DFT results

compound & symmetry & functional & result \\
\hline
SrMg2GaSi & I4mm & r2SCAN & ρλ along the worst axis 38.9 ×10⁻¹⁶ Ω m² \\
Ba3Au8Zn3 & C2/m & r2SCAN & mean Ba Bader volume 24.6 Å³; mean Au Bader volume 25.9 Å³; mean Zn Bader volume 15.1 Å³ \\
CaIr3Ge2 & P6/mmm, hexagonal & r2SCAN & spectral width of the indefinite-permittivity range 0.00 eV; interband ε2 averaged over 800–2500 nm 25 \\
ordered Sr0.5Ca1.5Ge & Pmc21, orthorhombic & r²SCAN shifted to the HSE06 gap & long-wavelength refractive index 3.56; optical permittivity ε_opt 12.7; optical constant n at 589 nm 4.77; birefringence Δn at long wavelengths 0.073; double refraction for 589 nm light 0.886; optical absorption edge at 1 μm⁻¹ (direct transitions only) 0.97 eV \\